First-principles data

crystal & space group & method & result \\
\hline
RhCuGa$_{6}$ & Cmmm & r²SCAN & absorption of a small sphere in water (400 to 700 nm) 14 μm²/μm³; absorption of a small sphere in water (700 to 1350 nm) 3.8 μm²/μm³ \\
Mg14NiVO16 & P4/mmm & r²SCAN+U & field gradient Vzz (Ni) 0.45 ×10²¹ V/m²; field gradient's asymmetry (Ni) 0.00; quadrupole coupling size (Ni) 1.76 MHz; highest NQR line (Ni) 0.878 MHz; field gradient Vzz (V) -0.98 ×10²¹ V/m²; field gradient's asymmetry (V) 0.00 \\
Ti$_{2}$VIr & Ama2 & r²SCAN & field gradient Vzz (V) 3.19 ×10²¹ V/m²; field gradient's asymmetry (V) 0.43; quadrupole coupling size (V) 4.01 MHz; highest NQR line (V) 0.843 MHz \\
BaTi$_{2}$As$_{2}$ & I4/mmm & r²SCAN & states at the Fermi level per eV per atom of its element (Ba 5d) 0.39; states at the Fermi level per eV per atom of its element (Ti 3d) 1.59; states at the Fermi level per eV per atom of its element (As 4s) 0.009; states at the Fermi level per eV per atom of its element (As 4p) 0.11 \\
PdPtBr$_{6}$ & P$\bar{3}$1m & HSE06 & computed least direct gap 1.87 eV \\
Co2Rh9Zn & P4/mmm & r²SCAN & net moment 0.7 μB per atom \\
Mg$_{4}$Zr$_{3}$ & I4/mmm & r²SCAN & states at the Fermi level 0.61 per eV per atom \\
Cu$_{3}$TiTe$_{2}$Se$_{2}$ & Cmm2 & r²SCAN & bulk modulus 32 GPa \\